{"formula": "N2 adsorbed on Si/Ti-terminated Ti5Si3(0001)", "xc": "rev-vdW-DF2", "remark": "this method missed its lab check on binding energies; the program warned about an electronic state", "harmonic ΔG_ads at 200 °C, 10 Pa [eV]": -1.29, "harmonic ΔG_ads at 300 °C, 10 Pa [eV]": -1.04, "harmonic ΔG_ads at 400 °C, 10 Pa [eV]": -0.80}
{"formula": "NH3* on Al-terminated D0₂₃ (tI16) ZrAl3(110)", "xc": "optB88-vdW//rev-vdW-DF2", "remark": "the same calculation in rev-vdW-DF2 missed its lab check on binding energies", "harmonic ΔG_ads at 200 °C, 10 Pa [eV]": 0.17, "harmonic ΔG_ads at 300 °C, 10 Pa [eV]": 0.38, "harmonic ΔG_ads at 400 °C, 10 Pa [eV]": 0.59}